When Ni4In2SnSb (space group Pm) (on the lattice of Cu4In2SnSb) is calculated with HSE06 hybrid DFT, the density of states within about 0.2 eV of the Fermi level is 0.378 states/eV per atom.

When RuCoCu2Al6 (space group P3m1) is calculated with AM05, the density of states within about 0.2 eV of the Fermi level is 0.342 states/eV per atom.

We ran DFT (PBEsol) on Li1 P2 Pd2 Sm1 (space group P-3m1, #164) (with the lattice vectors of LiSmCu<sub>2</sub>P<sub>2</sub>) and found that its density of states within about 0.2 eV of the Fermi level is 1.659 states/eV per atom, its spin polarisation near the Fermi level is 69.02 % and its largest spin moment on one atom is 5.288 μB.

We ran PBEsol+D3 on As2 Ge1 Pb1 (space group P-4m2, #115) and found that its density of states within about 0.2 eV of the Fermi level is 0.509 states/eV per atom and its mean Fermi velocity is 5.391 10⁵ m/s.

When cubic Laves phase YCo<sub>2</sub> is calculated with r2SCAN meta-GGA, the density of states within about 0.2 eV of the Fermi level is 0.878 states/eV per atom, the spin polarisation near the Fermi level is -69.74 % and the largest spin moment on one atom is 1.319 μB.

We ran MS1 on Co2 Cu3 Ta3 (space group P-62m, #189) and found that its density of states within about 0.2 eV of the Fermi level is 0.603 states/eV per atom.

We ran r2SCAN meta-GGA on Bi1 Co1 Sb1 Y6 (space group P-6, #174) (+3% biaxial strain in (10-10), no Poisson relaxation) (remark: doubtful: the average over energy may be far from the value at the Fermi level itself, and can even change the other way) and found that its density of states within about 0.2 eV of the Fermi level is 1.234 states/eV per atom.

When CoNi3Ge2 (space group P4mm) (on the lattice of PtNi3Ge2) is calculated with WC, the density of states within about 0.2 eV of the Fermi level is 0.765 states/eV per atom, the spin polarisation near the Fermi level is -38.04 % and the largest spin moment on one atom is 0.464 μB.

We ran r2SCAN-L on In1 Pd3 Zn2 (space group P4/mmm, #123) (-1.2% axial strain in the [100] direction) and found that its density of states within about 0.2 eV of the Fermi level is 0.366 states/eV per atom.

When 4H-Ag (space group P63/mmc) (+1.5% shear strain between [1-100] and [11-20]) is calculated with DFT-LDA, the density of states within about 0.2 eV of the Fermi level is 0.271 states/eV per atom and the mean Fermi velocity is 13.98 10⁵ m/s.

When TiAgAl (space group P63/mmc) is calculated with SG4, the density of states within about 0.2 eV of the Fermi level is 0.939 states/eV per atom, the shear modulus (Hill average) is 60.61 GPa, the Young's modulus (Hill average) is 156.0 GPa, the elastic constant C11 is 229.3 GPa, the elastic constant C12 is 89.57 GPa and the elastic constant C13 is 73.36 GPa.

We ran GAM on In1 O1 Sc2 (space group R-3m, #166) and found that its density of states within about 0.2 eV of the Fermi level is 0.366 states/eV per atom and its mean Fermi velocity is 4.236 10⁵ m/s.